DFT results

Formula, Space group, System, Method, Remark, Result
F-terminated α-cristobalite SiO2(101) (4.9 F nm⁻²), -, "etch step (*O)2SiF2 + COF2(g) → (*O)SiF3 + *OCOF (COF2 breaking the Si-O back bond; once the site has reacted with 1 HF), 1.63 nm² cell", transition-state theory on HSE06-D3(BJ)//r²SCAN+rVV10, r2SCAN+rVV10 missed its lab check on barriers, "log10 of the rate of crossing the barrier in s⁻¹ (from the gas at 1 Torr, per free site, 25 °C) -32.4; log10 of the rate of crossing the barrier in s⁻¹ (from the gas at 1 Torr, per free site, 250 °C) -18.5; log10 of the rate of crossing the barrier in s⁻¹ (from the gas at 1 Torr, per free site, 600 °C) -10.8; log10 of the rate constant of crossing the barrier in s⁻¹ (from the adsorbed state, 25 °C) -24.6; log10 of the rate constant of crossing the barrier in s⁻¹ (from the adsorbed state, 250 °C) -9.6"
"wz-ZnO:Li,Al with 25% Li and 25% Al as percentages of all cation sites", -, "stress-free, one quasi-random Zn24Li12Al12O48 cell", DFT-PBEsol, the same calculation in r2SCAN+rVV10 missed its lab check, optical permittivity perpendicular to c 3.82; optical permittivity along c 3.90
low-density a-InGaZnO4 model with ρ = 4.75 g·cm⁻³, -, "12 O atoms (those within 4 Å of the defect) at an O vacancy holding one H (charge -1; as H on metal; the missing O was bonded to 1 In, 2 Ga and 1 Zn; nearest metals Ga at 1.9 Å, Ga at 2.2 Å, In at 2.3 Å, Ga at 2.9 Å and Zn at 3.0 Å)", DFT-r2SCAN, "not checked against measurements; a learned potential made the glass; metals trap two of the electrons, and in HSE06 such forms are almost never as stable as charge +1; without the cell's charged background, about 0.2 eV higher per unit of positive charge", mean initial-state O 1s binding-energy shift (relative to the same atoms without the defect) -0.16 eV
diamond cubic silicon, Fd-3m, "substitutional tin paired with the vacancy, charge -1, spin 1/2, about C2h symmetry, nucleus: Sn with 6 Si at 2.81 to 2.84 Å, part of the defect, 2.84 Å from the atom with the most spin", r²SCAN on HSE06 geometries, "sensitive to the k-mesh; rough, as it's sensitive to the k-mesh; the isotropic part lacks core polarization", isotropic ¹¹⁹Sn hyperfine coupling a 222 MHz; axial ¹¹⁹Sn hyperfine coupling b (A∥ = a + 2b) -37.4 MHz
Cu (copper), Fm-3m, "S interstitial at the (1/2)⟨110⟩ dislocation of 60° character, Burgers vector 1/2⟨110⟩, line along ⟨110⟩, glide plane (111), one defect per 7.6 Å of line", DFT-PBEsol, the same calculation in r2SCAN missed its lab check, binding energy to the dislocation (positive if they attract) 1.48 eV
polar orthorhombic (Pca21) HfO2 with Ba on 3.12% of the cation sites and compensating vacancies on 1.56% of the O sites, -, "(001) film at +2% biaxial strain, one quasi-random Hf31BaO63 cell, uniform polarization reversal with the polar and spacer layers swapping roles", DFT-PBEsol, the same calculation in r2SCAN+rVV10 missed its lab check; real films switch at far lower fields, intrinsic coercive field from the path's steepest slope (forward) 17.8 MV/cm; intrinsic coercive field from the path's steepest slope (backward) 17.5 MV/cm
layer of adsorbed CH on silicon-terminated TiSi2 (111) with the C54 structure (Strukturbericht), -, 1.36 nm² cell, RPBE//rev-vdW-DF2, not checked against measurements; lies above a mixture of thinner and denser layers in rev-vdW-DF2, "mean formation energy per adsorbate (6.6 per nm², against CH4(g) and H2(g)) 1.67 eV"
a free-standing (0001) film of 4 cation layers cut from wurtzite (P63mc) AlN, -, "2×2 cell, with 3 × (F⁻ added on the positive face and H⁺ added on the negative face) per 33 Å² cell", HSE06 on r²SCAN+rVV10 geometries, not checked against measurements; sensitive to the arrangement of H, vacuum level at the polarization's positive face minus that at its negative face 5.02 eV